Calculations on H$_{3}$PO$_{4}$-facilitated splitting of the B(OH)$_{2}$-OSi(OH)$_{3}$ cluster (borosilicate glass model) at its B-O linkage by a water molecule in aqueous medium (3 additional explicit water molecules, 1 M etchant, associative mechanism) with ωB97M-V/SMD//B3LYP-D4 (remark: this method missed its lab check) yield a Gibbs energy barrier at 25 °C (largest rise from the reactants or any minimum reached first) of 55.9 kJ/mol, a log10 of the Eyring rate per bond in s⁻¹ (25 °C, 1 mol/L of etchant) of 3.0 and a log10 of the second-order Eyring rate constant per bond in L mol⁻¹ s⁻¹ (25 °C, dilute limit) of 3.0.
With ωB97M-V/SMD//B3LYP-D4, we obtain for the aqueous Si(OSiH$_{3}$)$_{2}$(OH)-OSiH$_{3}$ + H$_{2}$F$_{3}$⁻ reaction (Si–O cleavage, SiO$_{2}$ cluster model) (3 additional explicit water molecules, 1 M etchant, associative mechanism) (remark: this method missed its lab check) a Gibbs energy barrier at 25 °C (largest rise from the reactants or any minimum reached first) of 43.9 kJ/mol, a log10 of the Eyring rate per bond in s⁻¹ (25 °C, 1 mol/L of etchant) of 5.1 and a log10 of the second-order Eyring rate constant per bond in L mol⁻¹ s⁻¹ (25 °C, dilute limit) of 5.1.
With PBE0-D3(BJ)/SMD//B3LYP-D4, we obtain for F⁻-induced Si-O bond rupture with NH$_{4}$⁺ present in the Si(OSiH$_{3}$)$_{2}$(OH)-OSiH$_{3}$ cluster model of SiO$_{2}$ in aqueous media (3 more waters included explicitly, 1 mol dm⁻³ etchant with its components already associated, proceeds associatively) (remark: this method missed its lab check) a Gibbs energy barrier at 25 °C (largest rise from the reactants or any minimum reached first) of 70.8 kJ/mol and a log10 of the Eyring rate per bond in s⁻¹ (25 °C, 1 mol/L of preassociated etchant) of 0.4.
With r2SCAN-D4/SMD//B3LYP-D4, we obtain for the aqueous cleavage of the Hf-O bond of Hf(OH)3-OY(OH)2(H2O) (a cluster model of doped or mixed HfO2) by HCl (3 further explicit waters, etchant at 1 mol/L, its parts already together, a path on which the metal first binds the new group) (remark: this method missed its lab check; the metal has fewer neighbors than in many solids, so may react far more easily than its film; the metal may hold too few waters; ωB97M-V's barriers on metals are below measured ones; forms with a further bridge, which can be much lower, were left out) a Gibbs energy barrier at 25 °C (largest rise from the reactants or any minimum reached first) of 67.2 kJ/mol and a log10 of the Eyring rate per bond in s⁻¹ (25 °C, 1 mol/L of preassociated etchant) of 1.0.